compound & method & remark & result \\
\hline
single Li adatom on suspended graphene with one C vacancy, biaxially stretched by 4% & HSE06+rVV10 on r²SCAN+rVV10 geometries & not checked against measurements & barrier to cross the sheet from its landing position 1.61 eV \\
one Ni atom on free-standing graphene with a six-atom hole (one ring) whose 6 rim atoms each carry one H & HSE06+rVV10 on r²SCAN+rVV10 geometries & not checked against measurements & barrier to cross the sheet from its landing position 0.78 eV \\
one Bi atom on free-standing monolayer 1H-WS2 with one S vacancy in the upper face & rev-vdW-DF2 on r²SCAN+rVV10 geometries & not checked against measurements & energy barrier for penetration through the sheet from above, measured from the landing site 9.24 eV; permeation barrier through the sheet from the lower side, relative to the adsorption site where the atom lands 6.76 eV \\
single W adatom on a free-standing pristine 1H-MoSe₂ monolayer & HSE06+rVV10 on r²SCAN+rVV10 geometries & not checked against measurements; the top is a crossing of two electronic states; a trap on the path costs more to leave; assumes that the spin changes freely & barrier to cross the sheet from its landing position 0.21 eV \\
one Zr atom on free-standing monolayer 1H-MoS2 with a vacancy of one Mo and all its six S neighbours & RPBE on r²SCAN+rVV10 geometries & not checked against measurements; the saddle is unconfirmed; may not be converged; the empty opening is metastable; leaving the opening costs more & barrier to cross the sheet from its landing position 0.41 eV \\
one Pd atom adsorbed on 4% biaxially tensile-strained free-standing pristine monolayer 1H-MoS₂ & HSE06+rVV10 on r²SCAN+rVV10 geometries & not checked against measurements; assumes that the spin changes freely & barrier to cross the sheet from its landing position 2.91 eV \\
Pt single atom + V_Se(top) + V_Se(bottom), same column, in free-standing 1H-MoSe₂ monolayer & r²SCAN+rVV10 & not checked against measurements; the top is a crossing of two electronic states; leaving the opening costs more & barrier to cross the sheet from its landing position 1.35 eV \\
lone manganese adatom on suspended monolayer 1H-WSe₂ with one oxygen dopant replacing an Se atom of the upper face & HSE06+rVV10 on r²SCAN+rVV10 geometries & not checked against measurements; assumes that the spin changes freely & energy barrier for penetration through the sheet from above, measured from the landing site 2.63 eV; permeation barrier through the sheet from the lower side, relative to the adsorption site where the atom lands 1.97 eV \\
Fe single atom + V_S(top) in free-standing 1T-HfS₂ monolayer & r²SCAN+rVV10 & not checked against measurements; assumes that the spin changes freely & energy barrier for penetration through the sheet from above, measured from the landing site 1.51 eV; permeation barrier through the sheet from the lower side, relative to the adsorption site where the atom lands 1.70 eV \\
one iridium atom on an unsupported 1H-MoS₂ monolayer with two neighbouring sulfur vacancies on the upper side & RPBE on r²SCAN+rVV10 geometries & not checked against measurements; the highest hop lies on one face, not in the crossing & energy barrier for penetration through the sheet from above, measured from the landing site 3.24 eV; permeation barrier through the sheet from the lower side, relative to the adsorption site where the atom lands 1.31 eV \\
Zn adatom on freestanding h-BN monolayer with one B vacancy and 3 O substituents on its rim & r²SCAN+rVV10 & not checked against measurements & barrier to cross the sheet from its landing position 5.09 eV \\
one molybdenum atom on an unsupported, defect-free monolayer of GaS & HSE06+rVV10 on r²SCAN+rVV10 geometries & not checked against measurements; the top is a crossing of two electronic states; a trap on the path costs more to leave; the highest hop lies on one face, not in the crossing; assumes that the spin changes freely & barrier to cross the sheet from its landing position 0.32 eV \\
one Mn atom on substrate-free graphene with a V6 hole (one C6 ring removed) and one H attached to each of its 6 rim atoms & HSE06+rVV10 on r²SCAN+rVV10 geometries & not checked against measurements; assumes that the spin changes freely & barrier to cross the sheet from its landing position 2.01 eV \\
one strontium atom on an unsupported, defect-free monolayer of InSe & r²SCAN+rVV10 & not checked against measurements; may not be converged; a trap on the path costs more to leave & barrier to cross the sheet from its landing position 0.85 eV \\
single Al atom on freestanding graphene with a V3 defect & rev-vdW-DF2 on r²SCAN+rVV10 geometries & not checked against measurements; leaving the opening costs more & barrier to cross the sheet from its landing position 0.18 eV \\
one Ca atom on free-standing graphene with a four-atom hole (one C and its three neighbours) & RPBE on r²SCAN+rVV10 geometries & not checked against measurements; leaving the opening costs more & barrier to cross the sheet from its landing position 1.06 eV \\